Simulation summary

| Compound | Space group | Functional | Atomic volume [Å³/atom] |
|---|---|---|---|
| trigonal AlCNSi | P3m1, No. 156 | r2SCAN | 10.4 |
| orthorhombic Ru<sub>5</sub>V<sub>3</sub> | Pbam, No. 55 | PBEsol | 13.2 |
| monoclinic Ag<sub>2</sub>Al | C2/c, No. 15 | PET-OMat-S (machine-learned potential) | 16.9 |
| monoclinic O<sub>3</sub>SrTc | C2/m, No. 12 | HSE06 | 15.0 |
| triclinic CGe<sub>4</sub>Si<sub>4</sub>Sn | P1, No. 1 | r2SCAN | 19.9 |
| orthorhombic Ag<sub>2</sub>AsIn<sub>4</sub>PTe<sub>4</sub> | C222, No. 21 | PET-OMAD-S (machine-learned potential) | 30.9 |
| cubic F<sub>6</sub>KRe | Fm-3m, No. 225 | r2SCAN | 23.1 |
| monoclinic Ag<sub>3</sub>NbPdPt | Pm, No. 6 | r2SCAN | 16.5 |